First-principles data

## AgAl (001) surface (Fd-3m, No. 227), 6.0 Å film
EAM (force field) results
surface energy γ: 1.00 J m⁻²

## Ti2RuNi2Al5 (P4/mmm), (101) surface, 11.4 Å film
MACE-MPA-0 (machine-learned potential) results
surface energy γ: 2.20 J m⁻²

## MoCoNi2Si5 (010) surface (Imm2, No. 44), 3.8 Å film
optPBE-vdW results
remark: doubtful: it includes the strain energy of another functional's geometry
surface energy γ: 1.63 J m⁻²

## Zr2Ni4ZnAl (10-10) surface (P-3m1, No. 164), 14.1 Å film
MS-B86bl results
remark: doubtful: it includes the strain energy of another functional's geometry
surface energy γ: 2.38 J m⁻²

## BaPdInSn2 (I4mm), (100) surface, 9.7 Å film
MACE-MPA-0 (machine-learned potential) results
surface energy γ: 0.53 J m⁻²

## Ti2Al (10-10) surface (P-62m, No. 189), 17.3 Å film
DFT (PBEsol) results
surface energy γ: 1.90 J m⁻²

## Cs2NH5 (010) surface (Cm, No. 8), 10.9 Å film
DFT (PBEsol) results
surface energy γ: 0.16 J m⁻²

## Y2ScAlO6 (11-20) surface (R-3, No. 148), 5.5 Å film
DFT (PBEsol) results
surface energy γ: 1.14 J m⁻²